Computed values

crystal	symmetry	system	functional	remark	result
Pb3MgSeTe3	Amm2	-	DFT (r2SCAN)	-	m_e* 0.16 m0
CsSnCO3F	P-6m2	-	DFT (r2SCAN)	-	m_e* 0.59 m0
tetragonal Ga2Fe2YC	P4/mmm, no. 123	-3% biaxial strain in the (001) plane	SOGGA	-	lowest ω_opt(Γ) (< 0 if imaginary) 129.7 1/cm
orthorhombic Al2B3N5	Imm2, no. 44	-2% biaxial strain in the (001) plane	PET-OMAD-S+D3(BJ) (machine-learned potential)	-	average volume per atom 7.3 Å³ per atom
Al3InSe4	Pm-3m	-0.8% uniaxial strain along [110]	hybrid DFT (HSE06)	without LO-TO splitting	ω_max(Γ) 187 1/cm
tetragonal AgLi3Br4	I-42m, no. 121	-	SevenNet-0 (machine-learned potential)	-	elastic stiffness constant C44 8.73 GPa; Poisson's ratio (Voigt–Reuss–Hill average) 0.372; polycrystalline P-wave velocity 2.943 km s⁻¹; S-wave velocity of the polycrystalline material 1.330 km s⁻¹; Debye temperature derived from elastic moduli 148.4 K
tetragonal Y3O4Br	P4/mmm, no. 123	-	DFT-PBEsol	doubtful: the cell is unstable against strain in DFT	elastic stiffness constant C11 186.1 GPa; elastic stiffness constant C12 65.75 GPa; elastic stiffness constant C13 18.89 GPa; elastic stiffness constant C33 85.45 GPa; elastic stiffness constant C44 -8.15 GPa
Ti3Ru2Au	P4/mmm	-	hybrid DFT (HSE06)	-	calculated band gap E_g 0.00 eV
orthorhombic Mg4STeSe2	Amm2, no. 38	-	DFT-PBEsol	-	bulk modulus 46 GPa
cubic AgNa3Br3I	Pm-3m, no. 221	-	DFT-PBEsol	-	bulk modulus 26 GPa
rhombohedral Zn3GaHf2	R-3m, no. 166	-	MS2	-	electronic DOS in a window of about ±0.2 eV centered on the Fermi energy 0.801 states/eV per atom
NaAgPbSnCl6	R3	-	PET-OMat-S (machine-learned potential)	-	elastic stiffness constant C44 5.14 GPa; ω_max(Γ) of the simulation cell 215.8 1/cm; energy relative to the composition-weighted average of Na2PbSnCl6 and Ag2PbSnCl6 in their R3 forms 3.619 meV/atom; Poisson's ratio (Voigt–Reuss–Hill average) 0.401; polycrystalline P-wave velocity 2.549 km s⁻¹; S-wave velocity of the polycrystalline material 1.038 km s⁻¹